Simulation summary

crystal & symmetry & system & theory & remark & static dielectric constant & experiment \\
\hline
Rb2ZrCl6 & P-3m1 & - & PBEsol & - & 10.1 & - \\
AlBiO$_{3}$ & C2/m & - & PBEsol & - & 21.5 & AlBiO3 (rhombohedral, R3c): static permittivity = 94.2 (ceramic, 298 K) \\
MgS$_{3}$Te$_{2}$Zn$_{4}$ & Imm2 & +1% [100] uniaxial strain & PBEsol & doubtful & 10.0 & - \\
Mg$_{2}$O$_{8}$P$_{2}$Sr & P-3 & - & PBEsol & - & 7.5 & - \\
Be$_{2}$Se$_{3}$TeZn$_{2}$ & Pm & biaxially strained by -1% in the (100) plane & PBEsol & - & 9.3 & - \\
1:2 ordered perovskite Ba$_{3}$CaO$_{9}$Ta$_{2}$ & - & applied [1-100]–[11-20] shear of +4.5% & r2SCAN & - & 64.0 & unstrained Ba3CaO9Ta2 (P-3m1): static permittivity = 30 (ceramic, at microwave frequency) \\
F$_{4}$KTl$_{3}$ & Pm & - & r2SCAN & - & 20.0 & - \\
K$_{2}$O$_{3}$Pd & C2/m & - & PBEsol & doubtful & 20.0 & - \\
Sr2ZnO2I2 & C2/m & - & r2SCAN+D3(BJ)-ATM & - & 10.8 & - \\
Fr$_{2}$Rb$_{6}$SeTe$_{3}$ & Fmm2 & - & PBEsol & - & 6.5 & - \\
As$_{3}$PSi$_{2}$Zn$_{2}$ & C2 & biaxially strained by +2% in the (001) plane & r2SCAN & - & 12.6 & - \\
CuBiO2 & C2/m & - & PBEsol & doubtful & 28.0 & - \\
BaLiSScSe$_{2}$ & Cmcm & +2% (100) biaxial strain, out-of-plane dimension fixed & PBEsol & - & 20.4 & - \\
tetragonal LaOF & P4/nmm & - & r2SCAN+D3(BJ) & - & 13.8 & - \\
Ba$_{3}$O$_{6}$W & R-3 & - & PBEsol & - & 17.2 & - \\
BiMg$_{4}$N$_{6}$Nb & Cm & - & PBEsol & - & 11.5 & - \\